DFT results

Mn4Zn5 (I4/mmm, #139); r2SCAN; mean Bader basin volume V_Bader of Mn: 13.5 Å³; mean Bader basin volume V_Bader of Zn: 14.5 Å³
La10NiSb5 (Pmc21); r²SCAN+rVV10; mean Bader basin volume V_Bader of La: 27.1 Å³; mean Bader basin volume V_Bader of Ni: 28.2 Å³; mean Bader basin volume V_Bader of Sb: 41.3 Å³
Ge2SeS (Pmc21, #26); r²SCAN+rVV10; mean Bader basin volume V_Bader of Ge: 19.1 Å³; mean Bader basin volume V_Bader of Se: 26.6 Å³; mean Bader basin volume V_Bader of S: 24.7 Å³
NiGa2Se4 (P-3m1); r²SCAN+rVV10; mean Bader basin volume V_Bader of Ni: 11.5 Å³; mean Bader basin volume V_Bader of Ga: 14.7 Å³; mean Bader basin volume V_Bader of Se: 29.2 Å³
Ba2Sb2S5 (Ima2, #46); r²SCAN+rVV10; mean Bader basin volume V_Bader of Ba: 28.1 Å³; mean Bader basin volume V_Bader of Sb: 24.7 Å³; mean Bader basin volume V_Bader of S: 32.5 Å³
MgPd6Al8 (R-3, #148); r2SCAN; mean Bader basin volume V_Bader of Mg: 5.5 Å³; mean Bader basin volume V_Bader of Pd: 28.1 Å³; mean Bader basin volume V_Bader of Al: 8.5 Å³
K3CaZn2F9 (P-3m1); r2SCAN; mean Bader basin volume V_Bader of K: 18.9 Å³; mean Bader basin volume V_Bader of Ca: 10.9 Å³; mean Bader basin volume V_Bader of Zn: 8.4 Å³; mean Bader basin volume V_Bader of F: 14.7 Å³
Pd5ZnS (P4/mmm, #123); r2SCAN; mean Bader basin volume V_Bader of Pd: 15.9 Å³; mean Bader basin volume V_Bader of Zn: 11.3 Å³; mean Bader basin volume V_Bader of S: 13.7 Å³
EuAg4In8 (I4/mmm, #139); r2SCAN; mean Bader basin volume V_Bader of Eu: 22.8 Å³; mean Bader basin volume V_Bader of Ag: 20.7 Å³; mean Bader basin volume V_Bader of In: 23.7 Å³
Rb3La3HfTe8 (R-3m); r²SCAN+rVV10; mean Bader basin volume V_Bader of Rb: 30.2 Å³; mean Bader basin volume V_Bader of La: 23.8 Å³; mean Bader basin volume V_Bader of Hf: 15.6 Å³; mean Bader basin volume V_Bader of Te: 51.3 Å³
La2IrSi (Amm2, #38); r2SCAN; mean Bader basin volume V_Bader of La: 23.7 Å³; mean Bader basin volume V_Bader of Ir: 29.9 Å³; mean Bader basin volume V_Bader of Si: 23.8 Å³
C2H10ClFeN6O3S2 (P-1, #2); r²SCAN+rVV10; mean Bader basin volume V_Bader of Fe: 11.6 Å³; mean Bader basin volume V_Bader of C: 6.2 Å³; mean Bader basin volume V_Bader of O: 17.5 Å³; mean Bader basin volume V_Bader of N: 15.0 Å³; mean Bader basin volume V_Bader of H: 2.9 Å³; mean Bader basin volume V_Bader of S: 29.4 Å³